Simulation summary

Calculations on a Pt atom (bonded to 6 C) of intact adsorbed Pt(MeCp)Me3 on bare Ir(111) (coverage 0.98 per nm²) with PBEsol ΔSCF on r2SCAN+rVV10 geometries (remark: not checked against measurements; a charge-transfer final state, so the main line may lie higher; less sure for a transition metal in a compound) yield a core-level Pt 4f7/2 binding-energy shift (relative to Pt bonded to 8 C in gaseous Pt(MeCp)Me3, after adding the adsorbate-free surface's work function) of -0.11 eV.